Computed values

MgHgTe2 [C2/c]; PBEsol; lattice parameter a 7.537 Å; lattice parameter b 4.636 Å; unit cell dimension c 13.99 Å; volumetric mass density 6.609 g cm⁻³; nearest-neighbor distance averaged over all atoms 2.718 Å; β (conventional cell) 99.36 deg
tetragonal Ca2ZrS2Se2 [I4/mmm], at 1 GPa; r2SCAN; lattice parameter a 4.882 Å; unit cell dimension c 15.02 Å; volumetric mass density 3.650 g cm⁻³; nearest-neighbor distance averaged over all atoms 2.609 Å; shortest bond length from Ca to its first coordination sphere 2.816 Å; longest Ca–neighbour distance in the first coordination sphere 3.506 Å
orthorhombic Zr2PtSi2 [Immm]; PBEsol; lattice parameter a 3.787 Å; lattice parameter b 5.357 Å; unit cell dimension c 8.196 Å; volumetric mass density 8.662 g cm⁻³; nearest-neighbor distance averaged over all atoms 2.540 Å
hexagonal W3Se2Te4 [P-6m2], +1% biaxial strain in the (0001) plane; r2SCAN+rVV10; lattice parameter a 3.492 Å; unit cell dimension c 21.48 Å; volumetric mass density 8.929 g cm⁻³; nearest-neighbor distance averaged over all atoms 2.671 Å; shortest bond length from Se to its first coordination sphere 2.578 Å; longest Se–neighbour distance in the first coordination sphere 2.578 Å
orthorhombic MnFe [Cmmm], +1.2% biaxial strain in the (010) plane; PBEsol (remark: doubtful); lattice parameter a 3.510 Å; lattice parameter b 10.25 Å; unit cell dimension c 3.514 Å; volumetric mass density 8.730 g cm⁻³; nearest-neighbor distance averaged over all atoms 2.434 Å; shortest bond length from Mn to its first coordination sphere 2.436 Å
monoclinic TiPt2S2Se4 [Cm]; HSE06+D3; lattice parameter a 18.13 Å; lattice parameter b 3.586 Å; unit cell dimension c 5.767 Å; volumetric mass density 7.246 g cm⁻³; nearest-neighbor distance averaged over all atoms 2.421 Å; β (conventional cell) 89.81 deg
tetragonal Sr2Pt3ZnGe4 [P-4m2]; r2SCAN; lattice parameter a 4.401 Å; unit cell dimension c 10.20 Å; volumetric mass density 9.385 g cm⁻³; nearest-neighbor distance averaged over all atoms 2.696 Å
triclinic scandium thiophosphate (ScPS4) [P-1], -2.25% biaxial strain in the (001) plane; r2SCAN+D3(BJ); lattice parameter a 6.048 Å; lattice parameter b 6.288 Å; unit cell dimension c 6.751 Å; volumetric mass density 2.674 g cm⁻³; nearest-neighbor distance averaged over all atoms 2.112 Å; shortest bond length from P to its first coordination sphere 1.989 Å
triclinic C12H12F12 [P-1]; r2SCAN+rVV10; lattice parameter a 6.181 Å; lattice parameter b 6.469 Å; unit cell dimension c 8.748 Å; volumetric mass density 1.956 g cm⁻³; nearest-neighbor distance averaged over all atoms 1.210 Å
tetragonal Ba2HfTaO6 [P4/mmm]; r2SCAN; lattice parameter a 5.839 Å; unit cell dimension c 4.130 Å; volumetric mass density 8.609 g cm⁻³; nearest-neighbor distance averaged over all atoms 2.220 Å; shortest bond length from O to its first coordination sphere 2.034 Å; longest O–neighbour distance in the first coordination sphere 2.095 Å
monoclinic Zr5VC6 [C2/m]; r2SCAN; lattice parameter a 5.668 Å; lattice parameter b 9.819 Å; unit cell dimension c 5.668 Å; volumetric mass density 6.468 g cm⁻³; nearest-neighbor distance averaged over all atoms 2.269 Å; β (conventional cell) 109.5 deg
monoclinic ZnCdHg3S2Te3 [Pm], +0.5% biaxial strain in the (001) plane; r2SCAN; lattice parameter a 7.662 Å; lattice parameter b 4.407 Å; unit cell dimension c 18.08 Å; volumetric mass density 6.744 g cm⁻³; nearest-neighbor distance averaged over all atoms 2.618 Å; shortest bond length from S to its first coordination sphere 2.323 Å